DFT results

compound  space group  functional  result
CaScPt  P4/nmm  DFT (r2SCAN)  imaginary dielectric function ε2 (interband only) at 3 eV 5.1; imaginary dielectric function ε2 (interband only) at 5 eV 9.8
Y₄MgAl₃  P4/mmm  DFT (r2SCAN)  imaginary dielectric function ε2 (interband only) at 3 eV 14; imaginary dielectric function ε2 (interband only) at 5 eV 4.0
α-ThSi2-type LaSi2  I41/amd  DFT (r2SCAN)  imaginary dielectric function ε2 (interband only) at 3 eV 15; imaginary dielectric function ε2 (interband only) at 5 eV 7.9
Sr2IrAu3Ge4  P-4m2  DFT (r2SCAN)  imaginary dielectric function ε2 (interband only) at 3 eV 8.0; imaginary dielectric function ε2 (interband only) at 5 eV 7.3
ZrPtGa₅  P4/mmm  DFT (r2SCAN)  imaginary dielectric function ε2 (interband only) at 0.5 eV 47; imaginary dielectric function ε2 (interband only) at 0.75 eV 42; imaginary dielectric function ε2 (interband only) at 1 eV 34; imaginary dielectric function ε2 (interband only) at 1.25 eV 28; imaginary dielectric function ε2 (interband only) at 1.5 eV 22; imaginary dielectric function ε2 (interband only) at 2 eV 20
VNiPt₂  I4/mmm  DFT (r2SCAN)  imaginary dielectric function ε2 (interband only) at 3 eV 23; imaginary dielectric function ε2 (interband only) at 5 eV 7.1
Ba₂Au₄Ga₃Si  P-4m2  DFT (r2SCAN)  imaginary dielectric function ε2 (interband only) at 0.5 eV 62; imaginary dielectric function ε2 (interband only) at 0.75 eV 41; imaginary dielectric function ε2 (interband only) at 1 eV 42; imaginary dielectric function ε2 (interband only) at 1.25 eV 28; imaginary dielectric function ε2 (interband only) at 1.5 eV 26; imaginary dielectric function ε2 (interband only) at 2 eV 22
La₂Mo₂Ge₂C  C2/m  DFT (r2SCAN)  imaginary dielectric function ε2 (interband only) at 3 eV 14; imaginary dielectric function ε2 (interband only) at 5 eV 9.8
LaZn₂GaGe  P4/nmm  DFT (r2SCAN)  imaginary dielectric function ε2 (interband only) at 3 eV 20; imaginary dielectric function ε2 (interband only) at 5 eV 8.0
Ta₇In  Cmmm  DFT (r2SCAN)  imaginary dielectric function ε2 (interband only) at 0.5 eV 87; imaginary dielectric function ε2 (interband only) at 0.75 eV 58; imaginary dielectric function ε2 (interband only) at 1 eV 48; imaginary dielectric function ε2 (interband only) at 1.25 eV 33; imaginary dielectric function ε2 (interband only) at 1.5 eV 27; imaginary dielectric function ε2 (interband only) at 2 eV 22
LaPd₂Cu₃  Cmmm  DFT (r2SCAN)  imaginary dielectric function ε2 (interband only) at 3 eV 12; imaginary dielectric function ε2 (interband only) at 5 eV 6.3
Ca2TiIr3  P63/mmc  DFT (r2SCAN)  imaginary dielectric function ε2 (interband only) at 3 eV 15; imaginary dielectric function ε2 (interband only) at 5 eV 7.8
Mg₂Pd₂In  Fdd2  DFT (r2SCAN)  imaginary dielectric function ε2 (interband only) at 0.5 eV 109; imaginary dielectric function ε2 (interband only) at 0.75 eV 49; imaginary dielectric function ε2 (interband only) at 1 eV 29; imaginary dielectric function ε2 (interband only) at 1.25 eV 30; imaginary dielectric function ε2 (interband only) at 1.5 eV 33; imaginary dielectric function ε2 (interband only) at 2 eV 19
CuRh₂Se₄  Fd-3m  DFT (r2SCAN)  imaginary dielectric function ε2 (interband only) at 0.5 eV 25; imaginary dielectric function ε2 (interband only) at 0.75 eV 16; imaginary dielectric function ε2 (interband only) at 1 eV 5.9; imaginary dielectric function ε2 (interband only) at 1.25 eV 8.9; imaginary dielectric function ε2 (interband only) at 1.5 eV 13; imaginary dielectric function ε2 (interband only) at 2 eV 14
Sc3MnGa2  Cmmm  DFT (r2SCAN)  imaginary dielectric function ε2 (interband only) at 0.5 eV 24; imaginary dielectric function ε2 (interband only) at 0.75 eV 17; imaginary dielectric function ε2 (interband only) at 1 eV 18; imaginary dielectric function ε2 (interband only) at 1.25 eV 18; imaginary dielectric function ε2 (interband only) at 1.5 eV 19; imaginary dielectric function ε2 (interband only) at 2 eV 18
YNiGa₃Al  Cmcm  DFT (r2SCAN)  imaginary dielectric function ε2 (interband only) at 0.5 eV 73; imaginary dielectric function ε2 (interband only) at 0.75 eV 50; imaginary dielectric function ε2 (interband only) at 1 eV 38; imaginary dielectric function ε2 (interband only) at 1.25 eV 33; imaginary dielectric function ε2 (interband only) at 1.5 eV 32; imaginary dielectric function ε2 (interband only) at 2 eV 27